Within HSE06-D3(BJ)//r²SCAN+rVV10 with a ωB97M-V cluster correction, the reaction SiH2Cl2(g) → SiHCl2* + H* (dissociative adsorption; SiHCl2 goes to the Sn atom and H to the Ge atom) at the two atoms of one dimer (bare Ge and bare Sn) on Ge(001)-(2×1):H surface, apart from the reacting sites (lateral cell area of 2.56 nm²) (remark: not checked against measurements; one fragment hasn't reached its own site; other bonds change too; the product isn't quite the equation's) is found to have a reaction energy relative to the separated reactants of -0.63 eV. Within optB88-vdW//rev-vdW-DF2, the surface reaction RhCl(PF3)_ads → RhCl_ads + PF3_ads over Rh(100) (remark: this method puts whole depositions too far uphill) is found to have a reaction energy for separately adsorbed reactants and products of -0.12 eV. Within RPBE//rev-vdW-DF2, the reaction Si3H8* → SiH3SiH2* + SiH3* on Si-terminated MnP-type RhSi(011) (axes b < a < c) precovered with 12.6 Si per nm² (1.58 nm² cell) (remark: not checked against measurements; the search may have missed a lower arrangement of the layer) is found to have a reaction energy for separately adsorbed reactants and products of -1.01 eV. Within r²SCAN+rVV10//rev-vdW-DF2, the reaction CH3CH2OH* → CH3CHOH* + H* on Mo(110) precovered with 1.7 C6H6 per nm² (1.75 nm² cell) (remark: not checked against measurements) is found to have a reaction energy for separately adsorbed reactants and products of -0.48 eV. The reaction Sn-O-H* + Ti(OMe)4 → Sn-O-Ti(OMe)3* + MeOH (next cycle's ligand exchange; following O-H* + SnCl4 → O-SnCl3* + HCl and then O-SnCl3* + H2O → O-SnCl2(OH)* + HCl and then O-SnCl2(OH)* + H2O → O-SnCl(OH)2* + HCl and then O-SnCl(OH)2* + H2O → O-Sn(OH)3* + HCl; the grafted Sn is bonded to one O and one OH of the surface) on α-cristobalite SiO2(101) with a single-silanol density of 4.9 nm⁻² (lateral cell size 1.63 nm²) was studied in r²SCAN+rVV10 (remark: not checked against measurements; other bonds change too; the starting surface has a lower form), where its E(separated products) − E(separated reactants) equals -0.47 eV, its reaction energy ΔEr before product desorption, referenced to the separated reactants equals -1.59 eV and its energy required to desorb the gaseous product equals 1.12 eV. the elementary step CHNH* → CH* + NH* on RuAl(110) with mixed Al/Ru termination was studied in r²SCAN+rVV10//rev-vdW-DF2 (remark: not checked against measurements; the slab's lower magnetic state isn't used), where its reaction energy for separately adsorbed reactants and products equals -0.71 eV. The etch step *Ti + *OH + HCl(g) → *Ti-Cl + H2O(g) (HCl turning OH into H2O) on hydroxylated anatase TiO2(001), with 4.7 terminal OH per nm² (A = 1.28 nm² per surface cell) was studied in r²SCAN+rVV10 (remark: not checked against measurements; other bonds change too), where its reaction energy ΔE = E(separated products) − E(separated reactants), best site found equals -0.06 eV. Within optB88-vdW//rev-vdW-DF2, the reaction Al(C2H5)(acac)* → Al(C2H5)* + acac* on Al/Cu-terminated η2-CuAl(001) (axes b < c < a) (acac: acetylacetonate) (remark: this method puts whole depositions too far uphill) is found to have a reaction energy for separately adsorbed reactants and products of 1.21 eV. The reaction H2(g) + Cl* → H* + HCl(g) (exchange with a surface group; the molecule's H atom bonds to the surface group's Cl atom, and the rest of the molecule stays on the surface) at a surface Ga atom on otherwise clean GaP(110) (H* on a neighboring P, 1.25 nm² periodic cell) was studied in rev-vdW-DF2//r²SCAN+rVV10 (remark: not checked against measurements), where its E(separated products) − E(separated reactants) equals 1.06 eV, its reaction energy ΔEr before product desorption, referenced to the separated reactants equals 0.60 eV and its energy required to desorb the gaseous product equals 0.46 eV. the surface step SiH3CH3* → SiH2CH3* + H* on the Ni termination of δ-Ni2Si(100) (cell axes b < a < c) covered beforehand with 2.9 CH2CHCH2 per nm² (lateral cell area: 1.05 nm²) was studied in optB88-vdW//rev-vdW-DF2 (remark: not checked against measurements; the layer rearranges into a higher form than its reference, and a lower one may exist), where its reaction energy for separately adsorbed reactants and products equals -0.05 eV. The etch step *OH + *OH → *O + H2O(g) (H2O forming from OH and a neighbouring OH; once the site has reacted with 2 HF) on clean m-HfO2(-111) (A = 1.31 nm² per surface cell) was studied in ωB97M-V//r²SCAN+rVV10 (remark: not checked against measurements; other bonds change too; the initial surface may have a lower form; the reference surface relaxed to a lower form), where its reaction energy with the separated products as the final state equals 3.20 eV and its ΔEr to the separated products at the best site found equals 1.47 eV. The reaction Bi (adatom) + P (top layer) → Bi (top layer) + P (adatom) (an adatom's exchange into the top layer) on InP(110) clean surface (lateral cell area of 1.47 nm²) was studied in HSE06-D3(BJ)//r²SCAN+rVV10 (remark: not checked against measurements), where its reaction energy equals 0.81 eV and its reaction energy into the product at the optimal site identified equals 0.56 eV. Within r²SCAN+rVV10//rev-vdW-DF2, the reaction Ir(EtCp)(cod)* + O* → Ir(cod)* + cyclo[C(CH2CH3)(O)CHCHCHCH]* on Ir(100) (cod: 1,5-cyclooctadiene) (remark: this method puts whole depositions too far uphill) is found to have a reaction energy for separately adsorbed reactants and products of -3.58 eV. the reaction CoCp(CO)* → Co(CO)* + (Cp)* on Co/Si-terminated CoSi2(110) was studied in rev-vdW-DF2 (remark: this method puts whole depositions too far uphill), where its reaction energy for separately adsorbed reactants and products equals -0.75 eV. Within r²SCAN+rVV10, the reaction ZnEt* → Zn* + Et* (further dissociation; following ZnEt2 → ZnEt* + Et*; the grafted Zn is bonded to one O of the surface) on bare (10-10)-oriented wurtzite ZnO substrate (lateral cell area of 1.34 nm²) (remark: not checked against measurements) is found to have a reaction energy of 2.13 eV and a reaction energy into the product at the optimal site identified of 1.26 eV. the conversion of adsorbed HCOOH to adsorbed HCOO plus adsorbed hydrogen on Ru(0001) covered beforehand by 2.9 TMM per nm² (1.02 nm² cell, tmm: trimethylenemethane) was studied in optB88-vdW//rev-vdW-DF2 (remark: not checked against measurements), where its reaction energy for separately adsorbed reactants and products equals -0.95 eV.